First-principles data

| formula | case | functional | remark | result |
|---|---|---|---|---|
| Ru(acac)2(CO)2 adsorbed on Ru(0001) precovered with 12.6 Si per nm² | 1.59 nm² cell, acac: acetylacetonate | rev-vdW-DF2 | the surface itself rearranges; an adsorbed state may be short-lived; the layer has a lower arrangement that the search missed; the search may have missed a lower arrangement of the layer | maximum C-C bond length within the adsorbate 1.51 Å; max. Ru-O bond length (adsorbate) 2.07 Å; max. C-O bond length (adsorbate) 1.28 Å; max. Ru-C bond length (adsorbate) 1.87 Å |
| Mo(NH)Br₄* dissociation to Mo(NH)Br₃* and Br* on the Mo/N termination of β-Mo₂N(001) | - | harmonic transition-state theory on optB88-vdW//rev-vdW-DF2 | the same calculation in rev-vdW-DF2 missed its lab check on barriers | log10(k_1/s⁻¹), forward step, T = 200 °C 10.0; log10(k_1/s⁻¹), forward step, T = 300 °C 10.5; log10(k_1/s⁻¹), forward step, T = 400 °C 10.8 |